Calculated properties

PET-OMat-S+D3(BJ) (machine-learned potential) predicts that Sn$_{2}$PtSe$_{4}$S$_{2}$ [C2/m, No. 12] (remark: doubtful: it relaxed to a cell whose proportions differ from the given one's by over 8%) has a V/N of 22.6 Å3/atom.

DFT-PBEsol gives Ti3PdNi2 [P4/mmm] a V/N of 13.7 Å3/atom.

DFT-PBEsol predicts that MoWMnAl [F-43m, No. 216] has a V/N of 14.2 Å3/atom.

hybrid DFT (HSE06) gives ScGe [P2$_{1}$/m, No. 11] a V/N of 19.0 Å3/atom.

r²SCAN+D3(BJ)-ATM predicts that K$_{3}$Na$_{2}$I$_{5}$ [Immm, No. 71] has a V/N of 39.2 Å3/atom.

PET-OMat-S (machine-learned potential) predicts that Co$_{2}$Ni$_{7}$PtPd$_{2}$ [I4mm, No. 107] has a V/N of 12.0 Å3/atom.

DFT-PBEsol gives Rb$_{2}$BaCd$_{2}$Se$_{3}$S [Cm, No. 8] a V/N of 32.4 Å3/atom.

PET-OMAD-S (machine-learned potential) predicts that LaGa [Cmcm, No. 63] has a V/N of 24.2 Å3/atom.